First-principles data

[PBE0-D3(BJ)//ωB97X-D3(BJ)] the gas-phase dissociative electron attachment e⁻ + SiH3Ph → SiH2Ph + H⁻ (remark: not checked against measurements): thermodynamic threshold energy at 0 K = 3.03 eV
[B2GP-PLYP-D3(BJ)//ωB97X-D3(BJ)] gas-phase negative ion formation via e⁻ + GeClI2 → GeClI + I⁻ (remark: not checked against measurements): thermodynamic threshold energy at 0 K = -1.92 eV
[B2GP-PLYP-D3(BJ)//ωB97X-D3(BJ)] the gas-phase dissociative electron attachment e⁻ + SnF4(SMe2) → SnF3(SMe2) + F⁻ (remark: not checked against measurements): thermodynamic threshold energy at 0 K = 1.29 eV
[CCSD(T)//ωB97X-D3(BJ)] the gas-phase ion-pair formation e⁻ + SiHMe2Cl → SiHMe2⁺ + Cl⁻ + e⁻ (remark: not checked against measurements): thermodynamic threshold energy at 0 K = 8.15 eV
[PBE0-D3(BJ)//ωB97X-D3(BJ)] gas-phase dissociative electron attachment e⁻ + InMe(SiH3) → InMe⁻ + SiH3 (remark: not checked against measurements): thermodynamic threshold energy at 0 K = 0.93 eV
[r²SCAN-D4//ωB97X-D3(BJ)] gas-phase ion-pair formation e⁻ + AlMe2(NEtMe) → AlMe(NEtMe)⁺ + CH3⁻ + e⁻ (remark: not checked against measurements): thermodynamic threshold energy at 0 K = 9.37 eV
[B2GP-PLYP-D3(BJ)//ωB97X-D3(BJ)] the gas-phase dissociative ionization e⁻ + InMe2(SMe) → InMe(SMe)⁺ + CH3 + 2 e⁻ (remark: not checked against measurements): thermodynamic threshold energy at 0 K = 8.87 eV
[ωB97M-V//ωB97X-D3(BJ)] gas-phase dissociative electron attachment e⁻ + BMeI2 → BI2 + CH3⁻ (remark: not checked against measurements): thermodynamic threshold energy at 0 K = 4.43 eV